Computed values

formula, space group, system, method, remark, density of states within about 0.2 eV of the Fermi level [states/eV per atom]
YHfP2, R-3m, "(11-20) surface, 3.8 Å film", HISS+SOC, doubtful, 0.383